DFT results

Compound, System, Functional, Result
second intermediate in the aqueous cleavage of the Si-Si bond of SiHF2-SiH3 (a cluster model of silicon) by F⁻, "3 further explicit waters, etchant at 1 mol/L, associative path; at this point: adduct", ωB97M-V/SMD//B3LYP-D4, Si-Si Wiberg bond order (bond to the leaving group) 0.84; intrinsic atomic orbital charge on the central Si 1.38 e; intrinsic atomic orbital charge on the leaving Si 0.22 e; Si-O Wiberg bond order (new bond) 0.28
second transition state in the aqueous cleavage of the Si-Si bond of Si(SiH3)(PH2)(OH)-SiH3 (a cluster model of silicon with phosphorus) by OH⁻, "3 further explicit waters, etchant at 1 mol/L, associative path; at this point: Si-Si breaks", ωB97M-V/SMD//B3LYP-D4, Si-Si Wiberg bond order (bond to the leaving group) 0.26; intrinsic atomic orbital charge on the central Si 1.10 e; intrinsic atomic orbital charge on the leaving Si -0.21 e